Calculations on monoclinic (P21/c) HfO2 with Yb on 6.25% of the cation sites and compensating vacancies on 1.56% of the O sites (stress-free, one quasi-random Hf30Yb2O63 cell) with r2SCAN+rVV10 yield a mass density of 10.083 g/cc and an effective frequency of the polar lattice vibrations of 343 cm^-1.
Calculations on tetragonal (P42/nmc) HfO2 with Ce on 3.12% of the cation sites (stress-free, one quasi-random Hf31CeO64 cell) with r2SCAN+rVV10 yield a mass density of 10.475 g/cc and an effective frequency of the polar lattice vibrations of 148 cm^-1.
With PBEsol on rescaled r2SCAN cells, we obtain for amorphous W₃₉Si₂₃N₃₈ (non-spin-polarized DFT) (remark: not checked against measurements; a learned potential made the glass) a mass density of 11.07 g/cc.
Calculations on monoclinic (P21/c) HfO2 with Ti on 6.25% of the cation sites (clamped to the polar phase's (111) plane at +3% biaxial strain, in its own lowest orientation, one quasi-random Hf30Ti2O64 cell) with r2SCAN+rVV10 yield a mass density of 10.092 g/cc and an effective frequency of the polar lattice vibrations of 328 cm^-1.
With r2SCAN+rVV10, we obtain for the P21/c monoclinic phase of ZrO₂ with Si dopants occupying 6.25% of cation sites (+3% biaxial strain relative to the polar phase's (001) plane, lowest-energy orientation for this phase, one Zr₃₀Si₂O₆₄ SQS cell) a mass density of 5.535 g/cc and an effective frequency of the polar lattice vibrations of 346 cm^-1.
Calculations on monoclinic (P21/c) ZrO2 with La on 6.25% of the cation sites and compensating vacancies on 1.56% of the O sites (clamped to the polar phase's (111) plane at +3% biaxial strain, in its own lowest orientation, one quasi-random Zr30La2O63 cell) with r2SCAN+rVV10 yield a mass density of 5.956 g/cc and an effective frequency of the polar lattice vibrations of 320 cm^-1.
With DFT-PBEsol, we obtain for hydrogen atoms inserted at random interstitial positions in Mo (Im3̄m) (N_defects/N_sites = 3.0/100) a ρ of 10.4 g/cc and a volume change relative to the perfect crystal with the same number of lattice sites (uncertainty at least 0.5 percentage points) of 0.6 %.
Calculations on solid Mo(C10H9)(allyl)(CO)2 (C10H9 has SMILES Cc1cc2cccc[c-]2c1) (4 formula units per primitive cell of the P21/c molecular crystal) with rev-vdW-DF2 yield a ρ of 1.694 g/cc and a length of the unique-axis lattice vector of 9.190 Å.
With r2SCAN+rVV10, we obtain for the noncentrosymmetric orthorhombic Pca2₁ polymorph of HfO₂ ((011) film, biaxial in-plane strain of +3%) a mass density of 10.171 g/cc and an effective frequency of the polar lattice vibrations of 274 cm^-1.
With r2SCAN+rVV10, we obtain for gadolinium and niobium co-doped ZrO₂, monoclinic P21/c polymorph, 6.25% and 6.25% of cation sites respectively (zero pressure, one Zr₂₈Gd₂Nb₂O₆₄ SQS) a mass density of 6.010 g/cc and an effective frequency of the polar lattice vibrations of 338 cm^-1.
With r2SCAN+rVV10, we obtain for B-doped wurtzite GaN with B on 12.5% of cation sites (zero pressure, one Ga₄₂B₆N₄₈ SQS) a mass density of 6.030 g/cc, an effective polar phonon frequency perpendicular to c of 567 cm^-1 and an effective polar phonon frequency parallel to c of 525 cm^-1.
Calculations on Cu randomly substituted for Al in AlCu (C2/m) (concentration 6% on the aluminum sublattice, 3.0 per 100 sites overall) with DFT-PBEsol yield a ρ of 5.70 g/cc and a volume change relative to the perfect crystal with the same number of lattice sites (uncertainty at least 0.5 percentage points) of -0.8 %.
With rev-vdW-DF2, we obtain for solid Ga2(NHtBu)2H4 (molecular crystal, space group Pccn, 4 formula units per primitive cell) a ρ of 1.425 g/cc, a lattice constant along the shortest cell axis of 7.908 Å, a middle lattice constant of 10.002 Å and a longest lattice parameter of 16.957 Å.
Calculations on Si randomly substituted for Rh in Rh (Fm3̄m) (N_defects/N_sites = 2.9/100) with DFT-PBEsol yield a ρ of 12.5 g/cc and a volume change relative to the perfect crystal with the same number of lattice sites (uncertainty at least 0.5 percentage points) of -0.3 %.
With DFT-PBEsol, we obtain for oxygen atoms inserted at random interstitial positions in AlTi (P4/mmm) (N_defects/N_sites = 11.8/100) a ρ of 3.96 g/cc and a volume change relative to the perfect crystal with the same number of lattice sites (uncertainty at least 0.5 percentage points) of 4.6 %.
Calculations on wurtzite ZnO with Be on 8.33% of the cation sites ((0001) film at -3% biaxial strain, one quasi-random Zn44Be4O48 cell) with r2SCAN+rVV10 yield a mass density of 5.869 g/cc, an effective polar phonon frequency perpendicular to c of 438 cm^-1 and an effective polar phonon frequency parallel to c of 444 cm^-1.
Calculations on monoclinic (P21/c) HfO2 with Dy on 6.25% of the cation sites and compensating vacancies on 1.56% of the O sites (stress-free, one quasi-random Hf30Dy2O63 cell) with r2SCAN+rVV10 yield a mass density of 9.979 g/cc and an effective frequency of the polar lattice vibrations of 342 cm^-1.
With rev-vdW-DF2, we obtain for solid Mo(C15H22)(CO)3 (C15H22 has SMILES Cc1ccc2c(c1)C(C)(C)CCCC2C) (molecular crystal, space group P212121, 4 formula units per primitive cell, hypothetical packing copied from the Cr analogue) a ρ of 1.524 g/cc, a lattice constant along the shortest cell axis of 9.138 Å, a middle lattice constant of 10.371 Å and a longest lattice parameter of 17.582 Å.
Calculations on randomly placed Al vacancies in Mo3Al (Pm-3n) (3.1 per 100 lattice sites, or 12% of the Al sites) with DFT-PBEsol yield a ρ of 8.86 g/cc and a volume change relative to the perfect crystal with the same number of lattice sites (uncertainty at least 0.5 percentage points) of -1.3 %.
Calculations on (Y,Sc):HfO₂, tetragonal P42/nmc, 6.25% Y plus 6.25% Sc cation-site substitution with compensating vacancies on 3.12% of O sites (zero pressure, one Hf₂₈Y₂Sc₂O₆₂ SQS) with r2SCAN+rVV10 (remark: the tetragonal cell is distorted, and is tetragonal only on average) yield a mass density of 9.783 g/cc and an effective frequency of the polar lattice vibrations of 267 cm^-1.
With r2SCAN+rVV10, we obtain for monoclinic (P21/c) Hf0.5Zr0.5O2 (clamped to the polar phase's (001) plane at +1% biaxial strain, in its own lowest orientation, one quasi-random Hf16Zr16O64 cell) a mass density of 7.964 g/cc and an effective frequency of the polar lattice vibrations of 338 cm^-1.
With r2SCAN+rVV10, we obtain for the P21/c monoclinic phase of Hf₀.₅Zr₀.₅O₂ with Mg dopants at 6.25% of cation sites and charge-neutralizing O vacancies at 3.12% of sites (zero pressure, one Hf₁₅Zr₁₅Mg₂O₆₂ SQS) a mass density of 7.642 g/cc and an effective frequency of the polar lattice vibrations of 348 cm^-1.
Calculations on a-Mo₈₀C₂₀ (melt-and-quench method) with DFT-PBEsol (remark: a learned potential made the glass) yield a mass density of 9.63 g/cc.
With r2SCAN+rVV10, we obtain for Ca-doped tetragonal (P42/nmc) ZrO₂ with Ca on 3.12% of cation sites and compensating vacancies on 1.56% of O sites (0% biaxial strain relative to the polar phase's (111) plane, lowest-energy orientation for this phase, one Zr₃₁CaO₆₃ SQS cell) a mass density of 5.957 g/cc and an effective frequency of the polar lattice vibrations of 211 cm^-1.